With evGW0@r2SCAN, we obtain for Nb2GeO6 [C2/c] a theoretical band gap of 3.41 eV. Calculations on Ca4GaTaO8 [#65] with MS0 yield a theoretical band gap of 4.05 eV. Calculations on InGa7Te2Se6 [P3m1] (+2.4% biaxial strain in the (0001) plane) with mTASK (remark: doubtful: the result may owe much to the strain of another method's geometry) yield a theoretical band gap of 1.02 eV. With DD-r2SCANH, we obtain for K2PdH3Cl [#38] a theoretical band gap of 5.06 eV. Calculations on Co9B2Ge4 [I-42m] (+1.5% uniaxial strain along [001]) with r2SCAN yield a theoretical band gap of 0.00 eV. Calculations on LiBiOSe [#129] with HSE06 yield a theoretical band gap of 1.98 eV. Calculations on Ba2La2Cu2Se3S3 [Pm] (+1.5% biaxial strain in the (001) plane) with HSE06 yield a theoretical band gap of 1.84 eV. Calculations on Cd7Se3Te4 [R3m] with r2SCAN yield a theoretical band gap of 0.60 eV.